[r²SCAN] ordered Zr0.5Ti0.5N (P2/m), +2.4% uniaxial deformation along [001]: density of states within about 0.4 eV of the Fermi level = 0.383 states/eV per atom, energy relative to the unstrained cell = 7.264 meV/atom, uniaxial stress, positive in tension = 9.071 GPa
[r²SCAN] Ru2IrCo (P3m1): density of states within about 0.4 eV of the Fermi level = 0.906 states/eV per atom, spin polarisation near the Fermi level = -13.52 %, largest spin moment on one atom = 2.100 μB
[LDA] WMo2SnSe8 (P-6m2): density of states within about 0.4 eV of the Fermi level = 0.196 states/eV per atom
[PBE] Ti3C2Ge (P63/mmc): density of states within about 0.4 eV of the Fermi level = 0.321 states/eV per atom
[PBE] La2Ag3Cu3Al4 (Amm2), -1.6% uniaxial deformation along [010]: density of states within about 0.4 eV of the Fermi level = 0.452 states/eV per atom, energy relative to the unstrained cell = 1.498 meV/atom, uniaxial stress, positive in tension = -1.717 GPa
[r²SCAN] Si11C (Pm): density of states within about 0.4 eV of the Fermi level = 0.044 states/eV per atom
[r2SCAN+rVV10] NbWMo2S8 (Pmm2): density of states within about 0.4 eV of the Fermi level = 0.268 states/eV per atom
[WC] Zr4Ni4GeSi3 (Pm): density of states within about 0.4 eV of the Fermi level = 0.484 states/eV per atom
[PBEsol] Hf3Al3C5 (P6_3/mmc), (0001) plane strained biaxially by +1%: density of states within about 0.4 eV of the Fermi level = 0.085 states/eV per atom, energy relative to the unstrained cell = 3.720 meV/atom, mean in-plane stress, positive in tension = 4.978 GPa
[r2SCAN+rVV10] FeI2 (iron diiodide) (P-3m1): density of states within about 0.4 eV of the Fermi level = 0.754 states/eV per atom, largest spin moment on one atom = 3.506 μB [measured: ordered moment = 3.7 μB (CdI2 type, for Fe)]
[PBE] WHf3O8 (Cmmm) (remark: doubtful: the average over energy may be far from the value at the Fermi level itself, and can even change the other way): density of states within about 0.4 eV of the Fermi level = 0.510 states/eV per atom
[revPBE] YB12 (yttrium dodecaboride) (Fm-3m) (remark: doubtful): density of states within about 0.4 eV of the Fermi level = 0.075 states/eV per atom
[PBEsol] Au4In7Bi (Amm2), (100) plane strained biaxially by +0.8%: density of states within about 0.4 eV of the Fermi level = 0.356 states/eV per atom
[LDA] HfTi2C3 (C2/m): density of states within about 0.4 eV of the Fermi level = 0.168 states/eV per atom
[r2SCAN+rVV10] Hf3Ti2Si3 (P63/mcm): density of states within about 0.4 eV of the Fermi level = 0.502 states/eV per atom
[r²SCAN] HgBa2Ca2Cu3O8 (P4/mmm) (remark: doubtful): density of states within about 0.4 eV of the Fermi level = 0.146 states/eV per atom
[PBEsol] spinel CuCrTiS4 (Imma), (100) plane strained biaxially by +1%: density of states within about 0.4 eV of the Fermi level = 0.318 states/eV per atom, spin polarisation near the Fermi level = 31.09 %, largest spin moment on one atom = 2.684 μB, energy relative to the unstrained cell = 1.596 meV/atom, mean in-plane stress, positive in tension = 1.692 GPa
[LDA] TiPt4Te6Se4 (P3m1), biaxially strained by +2.4% in the (0001) plane, cell otherwise fixed (remark: doubtful): density of states within about 0.4 eV of the Fermi level = 0.406 states/eV per atom
[LDA] HfTi2VO8 (Imm2): density of states within about 0.4 eV of the Fermi level = 0.307 states/eV per atom, spin polarisation near the Fermi level = 84.80 %, largest spin moment on one atom = 0.733 μB
[PBEsol] HfWTi2O8 (Cm), +4.5% uniaxial strain along [010], other dimensions held: density of states within about 0.4 eV of the Fermi level = 0.335 states/eV per atom, energy relative to the unstrained cell = 27.22 meV/atom, uniaxial stress, positive in tension = 14.35 GPa
[PBEsol] HfMnZn (Ama2): density of states within about 0.4 eV of the Fermi level = 0.933 states/eV per atom, largest spin moment on one atom = 0.003 μB
[optB88-vdW] B2NAs (Pm): density of states within about 0.4 eV of the Fermi level = 0.113 states/eV per atom
[SCAN] B2 MnZn (remark: doubtful: the average over energy may be far from the value at the Fermi level itself, and can even change the other way): density of states within about 0.4 eV of the Fermi level = 0.371 states/eV per atom
[PBEsol] Co2Ni3Si10 (R-3m), +1% uniaxial deformation along [0001]: density of states within about 0.4 eV of the Fermi level = 0.190 states/eV per atom, energy relative to the unstrained cell = 1.006 meV/atom, uniaxial stress, positive in tension = 2.550 GPa
[r²SCAN] W5MoN6 (Imm2), (001) plane strained biaxially by +3%: density of states within about 0.4 eV of the Fermi level = 0.390 states/eV per atom, energy relative to the unstrained cell = 41.16 meV/atom, mean in-plane stress, positive in tension = 19.73 GPa
[PBE] Ru2Si5 (P4/mmm): density of states within about 0.4 eV of the Fermi level = 0.289 states/eV per atom
[r2SCAN+rVV10] Ti2SSe3 (P-3m1), P-3m1 order with 12% unlike pairs: density of states within about 0.4 eV of the Fermi level = 0.251 states/eV per atom
[PBE] HfMn4Al8 (I4/mmm), +0.75% shear deformation between [110] and [001]: density of states within about 0.4 eV of the Fermi level = 0.666 states/eV per atom, energy relative to the unstrained cell = 0.201 meV/atom, shear stress = 0.608 GPa
[LDA] CoNi3Al8 (P4/mmm): density of states within about 0.4 eV of the Fermi level = 0.483 states/eV per atom
[RPBE] PtCo7Ge7Si (Cm), biaxially strained by -3% in the (010) plane, cell otherwise fixed (remark: doubtful): density of states within about 0.4 eV of the Fermi level = 0.534 states/eV per atom
[PBE] Sc3B5As8 (Pm): density of states within about 0.4 eV of the Fermi level = 0.276 states/eV per atom
[LDA] MnZn3 (P4/mmm), biaxially strained by +1.6% in the (001) plane, cell otherwise fixed: density of states within about 0.4 eV of the Fermi level = 0.395 states/eV per atom, largest spin moment on one atom = 3.035 μB, energy relative to the unstrained cell = 5.187 meV/atom, mean in-plane stress, positive in tension = 3.910 GPa [measured: unstrained MnZn3 (α): ordered moment = 2.5 μB (for Mn, neutron diffraction)]